Q: What does HSE06 give for Tc_{Al} in alpha-Al2O3 (space group #167) (charge 0, spin 1, about C1 symmetry, nucleus: Al with 6 O at 1.85 to 1.96 Å, 2.84 Å from the atom with the most spin) (remark: the isotropic part lacks core polarization)?
A: The ²⁷Al principal hyperfine constant Aii (smallest in magnitude) is 4.58 MHz, the principal ²⁷Al hyperfine coupling of second-largest magnitude is 4.69 MHz and the ²⁷Al principal hyperfine constant Aii (largest in magnitude) is 7.00 MHz.

Q: What does HSE06 give for Sc on Al's site next to a vacancy of N in wurtzite AlN (space group P63mc) (charge 0, spin 1/2, about Cs symmetry, nucleus: Al with 3 N at 1.88 to 1.90 Å, 2.93 Å from the atom with the most spin) (remark: the isotropic part lacks core polarization)?
A: The ²⁷Al principal hyperfine constant Aii (smallest in magnitude) is -31.9 MHz, the principal ²⁷Al hyperfine coupling of second-largest magnitude is -35.5 MHz and the ²⁷Al principal hyperfine constant Aii (largest in magnitude) is -41.7 MHz.